DFT results

1. VTi₃CN (Imm2): MS-PBEl energy of formation -0.9 eV per atom
2. Al3BP4 (R3m): PET-MAD-S 1.6 (machine-learned potential) energy of formation -0.5 eV per atom
3. PbMn₂BaGe (Cmcm): HSE (remark: not the ground state; doubtful) energy of formation -0.4 eV per atom
4. Tc₂CaO₈ (P3̄m1): r2SCAN+rVV10 energy of formation -1.9 eV per atom
5. Sn₅SiC₂ (R3m): HSE energy of formation 0.7 eV per atom
6. CdAu2Al (P4/mmm): DFT-LDA energy of formation -0.3 eV per atom
7. NbW3MoC5 (P3m1): DFT-LDA (remark: doubtful: it includes the strain energy of another functional's geometry) energy of formation -0.2 eV per atom
8. Pt₃Pd₃Hf₂ (Fmmm): PET-OMAD-S (machine-learned potential) energy of formation -1.0 eV per atom
9. Sn₂BaS₃ (P3̄m1): HSE (remark: doubtful: it includes the strain energy of another functional's geometry) energy of formation -0.9 eV per atom
10. Al₃InN₃As (P3m1): HSE energy of formation -0.6 eV per atom
11. Cu₂O (P4₃2₁2): r²SCAN energy of formation -0.3 eV per atom [expt.: Cu2O (cuprite, Pn-3m): formation enthalpy = -168.6 kJ/mol (298 K)]
12. AlAu₅ (Cmmm): HSE energy of formation -0.2 eV per atom
13. Al₂Sr₃S₆ (I4/mmm): LAK (remark: doubtful: it includes the strain energy of another functional's geometry) energy of formation -1.8 eV per atom
14. A15 SnZr₃: r²SCAN energy of formation -0.4 eV per atom
15. Mg3HfZr2Ir3In3 (Imm2): MACE-MPA-0+D3(BJ) (machine-learned potential) energy of formation -0.5 eV per atom
16. Zr3Ge3N8 (R-3m): PET-MAD-S 1.6 (machine-learned potential) energy of formation -0.7 eV per atom